formula, space group, functional, depth of the highest opposite-spin valence state below the valence band maximum [eV]
β-TeO2, Pbca, "a calculation of effective masses (r2SCAN on HSE06's structure, without spin-orbit coupling)", 0.00